Simulation summary

With r2SCAN+D3(BJ)-ATM, we obtain for Ag1 Cu4(001) surface in C2/m (4.1 Å thick film) a mean density of states in a window of roughly ±0.2 eV centred on E_F of 0.285 states/eV per atom.

Calculations on Mn3Fe4Pd3Ni4 in P4mm with DFT (PBEsol) yield a K_0 of 178 GPa.

Calculations on Hf2 S4 Se2 Sn1 in Cm with rev-vdW-DF2 (remark: doubtful) yield an effective mass of electrons of 0.66 m₀.

Calculations on Br5 Na3 Tl2 in C2/m with PET-MAD-S 1.6 (machine-learned potential) (remark: without LO-TO splitting) yield an ω_max(Γ) of 198 cm^-1.